DFT results

r2SCAN run on LuFe6Ge6 (P6/mmm) finished: log moment slope with log volume = 0.88, hydrostatic bulk modulus = 130 GPa
r2SCAN run on MgCrPd6 (P4/mmm) finished: log moment slope with log volume = 0.58, hydrostatic bulk modulus = 155 GPa
r2SCAN run on SrMnRhO₆ (P312, No. 149) finished: log moment slope with log volume = 0.34, hydrostatic bulk modulus = 99.2 GPa
r2SCAN run on MnPt₆Sn (P4/mmm, No. 123) finished: log moment slope with log volume = 0.57, hydrostatic bulk modulus = 221 GPa